DFT results

amorphous SiO2 with 4.1 OH per nm², carrying the product of O-H* + Mo(C6H6)2 → O-Mo(C6H6)(C6H6·H)*, reaction Mo(C6H6)(C6H6·H)* + H2 → Mo(C6H6·H)(H2)* + C6H6 (with further changes of bonds, with the co-reactant's H-H bond parted), 1.45 nm² cell, gas at 10 Pa by transition-state theory on r2SCAN+rVV10 (remark: not checked against measurements; a lower path may exist; from a constrained structure, not a true saddle; one patch of a glass that a learned potential made; the precursor's own reaction is doubtful; the slab has a lower form; with estimated vibrations) -> log10 of the prefactor of the reaction from the adsorbed state in s⁻¹ (250 °C) 11.7, log10 of the rate constant of the reaction from the adsorbed state in s⁻¹ (250 °C) 0.6
amorphous Si₃N₄ film surface with NH₂ and NH site densities of 4.3 and 4.3 nm⁻², respectively, reaction [C2H3O2]* + HfCp(OMe)3 → OMe* + [C2H3O2]Hf(C5H5)(OMe)2 (HfCp(OMe)3 = (cyclopentadienyl)trimethoxohafnium) at a full inhibitor layer of acetic acid (bound by AcOH + NH2* → C2H3O2* + NH3; 4.3 per nm²), less one molecule per cell,, 1.16 nm² cell, gas at 10 Pa by transition-state theory on r2SCAN+rVV10 (remark: not checked against measurements; its edge-sharing tetrahedra may be unusually reactive; one patch of a glass that a learned potential made; the slab has a lower form; with estimated vibrations) -> log10 of the prefactor of the reaction from the adsorbed state in s⁻¹ (250 °C) 7.9, log10 of the rate constant of the reaction from the adsorbed state in s⁻¹ (250 °C) -7.1
clean W(110) surface, reaction AlMe3 → AlMe2* + Me* (AlMe3 = trimethylaluminium) at a full inhibitor layer of bis(dimethylamino)dimethylsilane (bound by SiMe2(NMe2)2 → SiC4H12N* + C2H6N*; 1.3 per nm²), less one molecule per cell,, 1.48 nm² cell, gas at 10 Pa by transition-state theory on r2SCAN+rVV10 (remark: not checked against measurements; from a constrained structure, not a true saddle; with estimated vibrations) -> log10 of the prefactor of the reaction from the adsorbed state in s⁻¹ (250 °C) 13.1, log10 of the rate constant of the reaction from the adsorbed state in s⁻¹ (250 °C) 11.0
bare Ru(0001), reaction HfCp(NMe2)3 → C11H22HfN3* + H* (by C-H scission; HfCp(NMe2)3 = (cyclopentadienyl)tris(dimethylamido)hafnium) at a full inhibitor layer of acetylacetone (enol) (bound by Hacac → C5H7O2* + ½ H2; 2.5 per nm²), 1.57 nm² cell, gas at 10 Pa by transition-state theory on r2SCAN+rVV10 (remark: not checked against measurements; the inhibitors move aside, over an unknown barrier; with estimated vibrations) -> log10 of the prefactor of the reaction from the adsorbed state in s⁻¹ (250 °C) 8.4, log10 of the rate constant of the reaction from the adsorbed state in s⁻¹ (250 °C) -4.8
amorphous Al2O3 with 7.2 OH per nm², reaction Hthd → thd* + H* (by O-H scission; Hthd = 2,2,6,6-tetramethyl-3,5-heptanedione (enol)), 2.22 nm² cell, gas at 10 Pa by transition-state theory on r2SCAN+rVV10 (remark: this method missed its lab check on sticking probabilities; one patch of a glass that a learned potential made; the slab has a lower form; with estimated vibrations) -> log10 of the prefactor of the reaction from the adsorbed state in s⁻¹ (250 °C) 12.1, log10 of the rate constant of the reaction from the adsorbed state in s⁻¹ (250 °C) 4.4
amorphous HfO₂ with 6.7×10¹⁴ OH/cm², reaction Hf(NEtMe)4 → HfC12H32N4(H)* (in which the surface's O-H bond parts, with what it took from the surface in brackets; Hf(NEtMe)4 = tetrakis(ethylmethylamido)hafnium) at a full inhibitor layer of acetylacetone (enol) (bound by Hacac + OH* → C5H7O2* + H2O; 3.3 per nm²), less one molecule per cell,, 1.19 nm² cell, gas at 10 Pa by transition-state theory on r2SCAN+rVV10 (remark: not checked against measurements; crowded by its periodic images; one patch of a glass that a learned potential made; with estimated vibrations) -> log10 of the prefactor of the reaction from the adsorbed state in s⁻¹ (250 °C) 9.4, log10 of the rate constant of the reaction from the adsorbed state in s⁻¹ (250 °C) 0.0
clean (100) surface of TiN, reaction Mo(PhEt)2 → C16H19Mo* + H* (by C-H scission, on the surface's metal atoms; Mo(PhEt)2 = bis(ethylbenzene)molybdenum) at a full inhibitor layer of butanethiol (bound by BuSH → C4H9S* + ½ H2; 5.6 per nm²), less one molecule per cell,, 1.78 nm² cell, gas at 10 Pa by transition-state theory on r2SCAN+rVV10 (remark: not checked against measurements; a structure isn't fully relaxed; from a constrained structure, not a true saddle; its electronic state is in doubt; the reference layer relaxed to a lower form; with estimated vibrations) -> log10 of the prefactor of the reaction from the adsorbed state in s⁻¹ (250 °C) 12.8, log10 of the rate constant of the reaction from the adsorbed state in s⁻¹ (250 °C) -19.7
bare Mo(110), reaction Mo(NtBu)2(NMe2)2 → Mo(NtBu)(NMe2)2* + NtBu* (Mo(NtBu)2(NMe2)2 = bis(tert-butylimido)bis(dimethylamido)molybdenum) at a full inhibitor layer of butanethiol (bound by BuSH → C4H9S* + ½ H2; 5.9 per nm²), 1.54 nm² cell, gas at 10 Pa by transition-state theory on r2SCAN+rVV10 (remark: not checked against measurements; a surface atom is drawn up, over an unknown barrier; from a constrained structure, not a true saddle; the top may be a constrained point on the way into the layer; with estimated vibrations) -> log10 of the prefactor of the reaction from the adsorbed state in s⁻¹ (250 °C) 9.5, log10 of the rate constant of the reaction from the adsorbed state in s⁻¹ (250 °C) -75.5
clean Cu(111) surface, reaction Ru(tmm)(CO)3 → Ru(tmm)(CO)2* + CO* (Ru(tmm)(CO)3 = tricarbonyl(trimethylenemethane)ruthenium) at a full inhibitor layer of hexanethiol (bound by HexSH → C6H13S* + ½ H2; 6.1 per nm²), 1.48 nm² cell, gas at 10 Pa by transition-state theory on r2SCAN+rVV10 (remark: not checked against measurements; a surface atom is drawn up, over an unknown barrier; from a constrained structure, not a true saddle; with estimated vibrations) -> log10 of the prefactor of the reaction from the adsorbed state in s⁻¹ (250 °C) 13.0, log10 of the rate constant of the reaction from the adsorbed state in s⁻¹ (250 °C) -69.2
clean Co(0001) surface, reaction [C4H9S]* + Hf(NMe2)4 → NMe2* + [C4H9S]Hf(NMe2)3 (Hf(NMe2)4 = tetrakis(dimethylamido)hafnium) at a full inhibitor layer of butanethiol (bound by BuSH → C4H9S* + ½ H2; 6.1 per nm²), less one molecule per cell,, 1.47 nm² cell, gas at 10 Pa by transition-state theory on r2SCAN+rVV10 (remark: not checked against measurements; an inhibitor lifts off the surface, over an unknown barrier; from a constrained structure, not a true saddle; with estimated vibrations) -> log10 of the prefactor of the reaction from the adsorbed state in s⁻¹ (250 °C) 9.9, log10 of the rate constant of the reaction from the adsorbed state in s⁻¹ (250 °C) -27.3